Computed values

one-shot HSE06 on r2SCAN+rVV10 orbitals and geometries run on self-supporting (101)-cut sheet of tetragonal anatase (I41/amd) TiO2 made up of 6 layers of cations, 2×1, bare, 1 La for Ti and 1 interstitial H per cell (39 Å²), dopants in the cation layer just beneath the outermost one (remark: the same calculation in r2SCAN+rVV10 missed its lab check) finished: segregation energy E_seg relative to the centre of the film (negative if favourable) = 0.028 eV per La
LDA on r2SCAN+rVV10 geometries run on a free-standing (001) film of 6 cation layers cut from polar orthorhombic (Pca21) ZrO2, polar axis c, 1×2 cell, with 2 × (OH⁻ added on the positive face and H⁺ added on the negative face), doped with 2 La for Zr and 1 O vacancy per 53 Å² cell, dopants in the outermost cation layer at the polarization's positive face (remark: the same calculation in r2SCAN+rVV10 missed its lab check; the doped film is only metastable with the dopants in the middle; includes a rearrangement of a face with the dopants in the middle) finished: segregation energy E_seg relative to the centre of the film (negative if favourable) = -0.700 eV per La